| Crystal | Method | Remark | Result |
|---|---|---|---|
| Cl diffusion along the Σ5 twist grain boundary on the (001) plane of fcc Ir | r²SCAN | this method missed its lab check | activation enthalpy of diffusion in the [310] direction, including any defect formation enthalpy 2.49 eV; activation enthalpy of diffusion in the [-130] direction, including any defect formation enthalpy 2.49 eV |
| Cl diffusion in the fcc Cu matrix, away from grain boundaries | r²SCAN | this method missed its lab check | sum of migration energy and any defect formation energy 1.44 eV |
| Ga diffusion in bulk hcp Ru | GGA-PBEsol | the same calculation in r2SCAN missed its lab check | sum of migration energy and any defect formation energy 4.93 eV |
| Si migration along the Σ5 (210)[001] symmetric tilt grain boundary in fcc Al | GGA-PBEsol | the same calculation in r2SCAN missed its lab check | activation enthalpy of diffusion in the [001] direction, including any defect formation enthalpy 0.50 eV; activation enthalpy of diffusion in the [1-20] direction, including any defect formation enthalpy 0.90 eV; change in diffusion activation energy from bulk to boundary (direction of lowest activation energy) -0.78 eV; segregation-corrected activation energy difference, Q_gb + E_seg − Q_bulk (easiest direction) -1.08 eV |